Computed values

Calculations on MnRu$_{2}$RhGa$_{2}$ (C2/m, monoclinic) with AM05 (remark: not the ground state; doubtful: it includes the strain energy of another functional's geometry) yield an energy of mixing ΔE$_{mix}$ (reference states: MnRh$_{3}$Ga$_{2}$ and MnRu$_{3}$Ga$_{2}$, both in space group Cmmm) of -1.892 meV/atom.